First-principles data

* hydroxylated α-cristobalite SiO2(101) (single silanols, 4.9 OH/nm²), C atom (in C6H19N3Sb; bonded to 3 H and N; C-N 1.45 Å; one of 4 alike) of reacted Sb(NMe2)3 (turned into C6H19N3Sb (with H from the slab, on O)), areal coverage of 0.61 per square nanometer: r2SCAN ΔSCF on r2SCAN+rVV10 geometries (remark: not checked against measurements; other products may be lower; less sure, as electrons probably drifted into a level that the hole pulls down) core-level C 1s binding-energy shift (relative to C bonded to 3 H and N in gaseous Sb(NMe2)3) 0.28 eV, final-state (screening) part of the C 1s shift (relative to C bonded to 3 H and N in gaseous Sb(NMe2)3) -0.51 eV